Simulation summary

With r2SCAN, we obtain for N on O's site in amorphous In-Ga oxide (In:Ga = 1:5) (at an O site originally bonded to Ga at 1.82 Å, Ga at 1.85 Å, In at 2.13 Å) (remark: a learned potential made the glass; not checked against measurements, and a related check on crystals missed; the RPA puts such levels lower in energy; one site in one model) a (+/-) CTL below the CBM of 1.09 eV.

With PBEsol, we obtain for the band of the O-H stretch of hydrogen-bonded OH bonded to two Hf (2 modes per cell) at the reacting site before the step OH* + EtSH → SEt* + H2O on hydroxylated m-HfO2(-111) (2.3 terminal OH and 2.3 μ-OH per nm²) (A_cell = 1.3 nm²) (remark: not checked against measurements) an out-of-plane IR intensity per cell of 91 km/mol.

Calculations on Li on Zn's site next to Li on Zn's site in InGaZnO4 [P2/m] (with its cations ordered, in its lowest form at each charge) with r2SCAN (remark: the pair may not be bound; not checked against measurements) yield a relaxation volume for q = -2, EF at the VBM of -6.6 Å^3, a ΔV_rel (q = -2, EF = EC) of -12.9 Å^3, a gradient of formation energy against tensile biaxial strain, (001) plane, charge -2, p-type limit (EF at VBM) of -100 meV/% and a dE_f/dε (uniaxial stress ∥ [100], tensile ε > 0, q = -2, EF = E_VBM) of -20 meV/%.

Calculations on O vacancy with added N near the amorphous Al2O3/amorphous InGa3Zn2O8 interface (distance from interface 1 into the amorphous Al2O3: 0.7 Å) with HISS (remark: one site in one model; not checked against measurements) yield a detachment energy of nitrogen as a free atom, with the charge state staying at 0 of 6.35 eV.

Calculations on the Langmuir–Hinshelwood step H2O* + F* → HF* + OH* on the (111) surface of Ir precovered with 13.6 F per nm² (lateral cell area: 1.03 nm²) with harmonic transition-state theory on RPBE//rev-vdW-DF2 (remark: the barrier may be too low, as DFT didn't follow the whole path; may be too fast, as any rise to the separated fragments isn't counted) yield a log₁₀(k1/s⁻¹), forward step, per site with θ = 1 for each adsorbed reactant, T = 200 °C of 7.1, a log₁₀(k1/s⁻¹), forward step, per site with θ = 1 for each adsorbed reactant, T = 300 °C of 8.2 and a log₁₀(k1/s⁻¹), forward step, per site with θ = 1 for each adsorbed reactant, T = 400 °C of 9.0.

Calculations on the elementary step hfac* + NH3* → H(hfac)* + NH2* over Ru(0001) (Hhfac: hexafluoroacetylacetone (enol), hfac: hexafluoroacetylacetonate) with r2SCAN+rVV10//rev-vdW-DF2 (remark: the same calculation in rev-vdW-DF2 missed its lab check; a lower minimum lies just before the saddle) yield an energy barrier measured from the isolated adsorbed reactants of 0.88 eV.

Calculations on O-site N in amorphous Ga-Zn mixed oxide ([Ga]:[Zn] = 5:1) (net charge 0, N-Ga bond distances: 1.85/1.87/1.93 Å) with r2SCAN (remark: a learned potential made the glass) yield an atoms-in-molecules (AIM) charge on that nitrogen atom of -1.21 e.

Calculations on gaseous [Zr(NHMe)4]2 with PBE0-D3(BJ) yield a dipole moment μ of 2.00 D, a HOMO eigenvalue of -5.86 eV, a calculated HOMO-LUMO energy gap of 5.33 eV, a zero-point energy (ZPE) of 1130.9 kJ/mol, a standard entropy S° at 298 K of 814 J/(mol K) and a strongest IR band position (harmonic) of 3007 1/cm.

Calculations on the etch step (*O)2Si(OH)2 + HF(g) + H2O(g) → (*O)SiF(OH)2 + *OH + H2O(g) (HF breaking the Si-O back bond, with H2O as the proton's relay) on hydroxylated α-quartz SiO2(0001) surface with a geminal silanol density of 9.7 OH/nm² (A = 1.44 nm² per surface cell) with ωB97M-V//r2SCAN+rVV10 with a CCSD(T) cluster correction (remark: not checked against measurements) yield a combined adsorption energy of the two reactant molecules before reaction (negative = exothermic) of -0.89 eV, a reaction energy from the separated reactants to the separated products of 0.54 eV and a final-state energy before desorption, relative to the separated reactants of -0.02 eV.

Calculations on w-GaN:Gd with Gd at 8.33% of cation sites ((0001) film, 0% epitaxial strain, one Ga44Gd4N48 SQS supercell) with r2SCAN+rVV10 yield a volume per cation site of 23.65 Å^3, a c/a ratio of 1.614, an average internal parameter u of 0.3792 and an average in-plane stress (positive = tensile, negative = compressive) of 0.0 GPa.

With PBE0-D3(BJ)//ωB97X-D3(BJ), we obtain for the gas-phase dissociation In(OH) → In + OH (remark: not checked against measurements) a bond dissociation energy at 0 K of 3.88 eV.

With ωB97X-D3(BJ), we obtain for the gas-phase protolysis Al(CH3CH(CH3)O)(CH3)2 + HCOOH → Al(HCOO)(CH3)2 + CH3CH(CH3)OH a length of the first reactant's aluminum–oxygen bond undergoing reaction of 1.70 Å, a MBO(Al–O) for the reacting bond in the first reactant of 1.14, a net charge on the Al atom in reactant 1 by Hirshfeld partitioning of 0.61 e, a length of the hydrogen–oxygen bond that reacts in the second reactant of 0.97 Å and a second-reactant Mayer bond order for the H–O bond that undergoes reaction of 0.95.